First-principles data

Task: estimate the HSE06 result for a complex of Zr substituting for Hf and Ba substituting for Hf in monoclinic hafnium oxide (P21/c) (charge -1, spin 1/2, about C1 symmetry, nucleus: Hf with 7 O at 2.00 to 2.74 Å, 2.74 Å from the atom with the most spin) (remark: this charge is never the stable one; the isotropic part lacks core polarization).
Answer: ¹⁷⁷Hf A-tensor eigenvalue of smallest magnitude -14.8 MHz, principal component of A(¹⁷⁷Hf) with the second-largest magnitude -15.7 MHz and ¹⁷⁷Hf A-tensor eigenvalue of largest magnitude -16.0 MHz